r2SCAN run on orthorhombic NiZn2 (Cmcm) finished: B_0 = 144 GPa
r2SCAN run on K4Na3LiSi8 (P21/c) finished: B_0 = 19 GPa